{"compound": "cubic gallium arsenide (GaAs)", "space_group": "F-43m", "system": "(110) APB, with in-plane displacement from the ideal configuration, normal strain ε_⊥ = +3%, including work against constant σ_⊥", "method": "r²SCAN", "dilatation normal to the fault plane [Å]": 0.046}
{"compound": "ZnO", "space_group": "P63mc", "system": "I1 stacking fault on (0001), with 10×10²⁰ free holes per cm³", "method": "r²SCAN", "dilatation normal to the fault plane [Å]": 0.012}
{"compound": "Y", "space_group": "P63/mmc", "system": "I3 (T2) stacking fault on (0001)", "method": "r²SCAN", "remark": "rough", "dilatation normal to the fault plane [Å]": 0.12}
{"compound": "intrinsic SF on (111) in a disordered face-centred cubic Ag0.917Cu0.083 alloy", "system": "neglecting segregation", "method": "r²SCAN", "remark": "rough", "normal expansion of the fault [Å]": 0.04}
{"compound": "I2 stacking fault on (0001) in a random wurtzite Al0.833Sc0.167N alloy", "system": "neglecting segregation", "method": "r²SCAN", "normal expansion of the fault [Å]": 0.13}
{"compound": "tetragonal CuAu", "space_group": "P4/mmm", "system": "intrinsic superlattice stacking fault (S-ISF) on (111), shift vector 1/6[11-2], laterally offset from the ideal fault structure", "method": "r²SCAN", "remark": "rough", "dilatation normal to the fault plane [Å]": 0.03}
{"compound": "hexagonal gallium nitride (GaN)", "space_group": "P63mc", "system": "(0001) I1 intrinsic stacking fault, n = 10×10²⁰ cm⁻³", "method": "r²SCAN", "dilatation normal to the fault plane [Å]": 0.001}
{"compound": "cubic aluminum arsenide (AlAs)", "space_group": "F-43m", "system": "three-layer (111) twin lamella, for the pair of bounding faces", "method": "r²SCAN", "dilatation normal to the fault plane [Å]": 0.021, "potential energy offset for electrons across the fault, cation-face side minus anion-face side [eV]": 0.049}
{"compound": "cubic zinc telluride (ZnTe)", "space_group": "F-43m", "system": "(110) APB, electron-doped to 2×10²⁰ free carriers/cm³, after lateral sliding from ideal registry", "method": "r²SCAN", "dilatation normal to the fault plane [Å]": 0.142}
{"compound": "cubic silicon carbide (SiC)", "space_group": "F-43m", "system": "(111) CTB, ortho-twin", "method": "r²SCAN", "dilatation normal to the fault plane [Å]": 0.007, "potential energy offset for electrons across the fault, cation-face side minus anion-face side [eV]": 0.128}
{"compound": "intrinsic SF on (111) in a disordered face-centred cubic Cu0.917Au0.083 alloy", "system": "neglecting segregation", "method": "r²SCAN", "remark": "rough", "normal expansion of the fault [Å]": 0.02}
{"compound": "intrinsic SF on (111) in a disordered face-centred cubic Ag0.75Pd0.25 alloy", "system": "neglecting segregation", "method": "r²SCAN", "remark": "rough", "normal expansion of the fault [Å]": 0.01}
{"compound": "Re", "space_group": "P63/mmc", "system": "I1 stacking fault on (0001), under 3% tensile strain along the plane's normal, counting the work against that constant stress", "method": "r²SCAN", "remark": "rough", "dilatation normal to the fault plane [Å]": 0.00}
{"compound": "(111) intrinsic SF in a zincblende Ga0.75Al0.25P mixed crystal with randomly distributed alloy atoms", "system": "neglecting segregation", "method": "r²SCAN", "normal expansion of the fault [Å]": 0.031}
{"compound": "cubic NiGa", "space_group": "Pm-3m", "system": "(110) APB, shift vector 1/2[1-11], laterally offset from the ideal fault structure", "method": "r²SCAN", "remark": "rough", "dilatation normal to the fault plane [Å]": 0.10}
{"compound": "Pd", "space_group": "Fm-3m", "system": "intrinsic stacking fault on (111), under 2% tensile biaxial strain in the plane", "method": "r²SCAN", "remark": "rough", "dilatation normal to the fault plane [Å]": 0.04}